AlInGa2Sb4 in Pm | MACE-MPA-0 (machine-learned potential) | longitudinal acoustic velocity (polycrystalline average): 3.927 km s⁻¹ | shear sound speed (polycrystalline): 2.134 km s⁻¹ | Debye temperature derived from elastic moduli: 225.0 K
tetragonal platinum palladium silicide PtPdSi in I-4m2, no. 119 | SevenNet-l3i5 (machine-learned potential) (remark: doubtful) | longitudinal acoustic velocity (polycrystalline average): 4.678 km s⁻¹ | shear sound speed (polycrystalline): 1.774 km s⁻¹ | Debye temperature derived from elastic moduli: 239.3 K
trigonal Al5 As1 Ga1 N4 P1 in P3, no. 143 | PET-OMat-S (machine-learned potential) | longitudinal acoustic velocity (polycrystalline average): 7.823 km s⁻¹ | shear sound speed (polycrystalline): 4.477 km s⁻¹ | Debye temperature derived from elastic moduli: 613.8 K
orthorhombic Ge1 Si9 Sn2 in Fmm2, no. 42 | PET-MAD-S 1.6 (machine-learned potential) | longitudinal acoustic velocity (polycrystalline average): 6.014 km s⁻¹ | shear sound speed (polycrystalline): 3.312 km s⁻¹ | Debye temperature derived from elastic moduli: 382.2 K